DFT-r2SCAN predicts that Cl interstitial migration in ZB InP (path: the lowest for long-range travel, charge -1) (remark: this method missed its lab check) has a migration energy Em at ΔV/V0 = -1.5% (hydrostatic) of 0.906 eV, a migration energy Em at ΔV/V0 = +1.5% (hydrostatic) of 0.866 eV, a diffusion barrier with -2% equibiaxial strain applied in the (001) plane (most favourable orientation) of 0.880 eV, a diffusion barrier with +2% equibiaxial strain applied in the (001) plane (most favourable orientation) of 0.807 eV, a migration energy at -1% strain under uniaxial stress along [110], most favorable orientation of 0.855 eV and a migration energy at +1% strain under uniaxial stress along [110], most favorable orientation of 0.847 eV.

DFT-r2SCAN predicts that GaAs (space group F-43m) (in shear on (111) along [1-10], other stresses relaxed) has an effective elastic constant of the slowest sound wave at shear strain γ = 28% of 3.7 GPa.

B3LYP-D4/C-PCM with 12 explicit outer waters gives [Y(C₂O₄)(OH)(H₂O)₅] in water (dodecahedral, singlet, ligand bound by 2 carboxyl O; ligand, in any protonation state: oxalate) an average distance from yttrium to the coordinated carboxyl oxygen of 2.377 Å, a mean Y–OH bond distance of 2.246 Å, a mean Y–O(aqua) distance of 2.461 Å, a number of H-bonds donated to outer-shell waters of 10 and a number of hydrogen bonds donated to the solute by outer-shell water molecules of 8.

DFT-r2SCAN gives an O atom (bonded to 1 In and 3 Zn; 3.33 Å from the defect) at an O vacancy holding one H (charge -1; as H on metal; the missing O was bonded to 1 In, 1 Ga and 1 Zn; nearest metals Ga at 1.8 Å, Zn at 2.5 Å, In at 2.6 Å, Zn at 3.0 Å and In at 3.5 Å) in amorphous In-Ga-Zn oxide (In:Ga:Zn = 4:2:3) (remark: not checked against measurements; a learned potential made the glass; it may ionize in a larger cell; metals trap two of the electrons, and in HSE06 such forms are almost never as stable as charge +1; without the cell's charged background, about 0.2 eV higher per unit of positive charge; with the core hole its sign may differ) an initial-state oxygen 1s core-electron binding energy minus its mean value in the film without defects of -0.23 eV and an initial-state oxygen 1s core-electron binding energy minus that of the same atom without the defect of 0.04 eV.

RPBE//r²SCAN+rVV10 gives the etch step COF2(g) → COF (on 1 N) + F (on 1 Si) (COF2 breaking its C-F bond) on β-Si₃N₄(101̄0) surface without terminating groups (supercell cross-section 1.32 nm²) (remark: not checked against measurements; a higher saddle may lie on the way; a lower path may exist) a forward barrier from the adsorbed state of 0.70 eV, a TS energy relative to isolated reactants of 0.36 eV and an Ea,rev of 1.62 eV.

HSE06 at r²SCAN's lattice gives interstitial H in α-SnO (space group P4/nmm) (charge +1, C1 but nearly Cs symmetry, local vibrational mode: the highest of 3, mainly a stretch of O-H) (remark: the structure may be metastable in r2SCAN) a harmonic vibrational frequency of 3410 cm⁻¹.

LAK on r²SCAN geometries predicts that cubic SiC (3C, F-43m) doped with 7.6×10²⁰ cm⁻³ Mg (1.56% of the Si sites) (periodically doped with neutral impurities, r2SCAN cell parameters from before doping, excluding SOC) (remark: not checked against measurements; one dopant per cell can't show mixed charge states) has a number of mobile carriers per dopant in the bands of the host of 0.00.

PBE0-D3(BJ)/SMD//B3LYP-D4 predicts that the aqueous cleavage of the Si-O bond of Si(OSiH3)2F-OSiH3 (a cluster model of SiO2) by F⁻ (3 further explicit waters, etchant at 1 mol/L, associative path) (remark: this method missed its lab check; the change with temperature is unreliable; rough, as its top isn't a saddle) has a lg(k/s⁻¹) per bond from Eyring theory at 80 °C and c(etchant) = 1 mol/L of -0.2.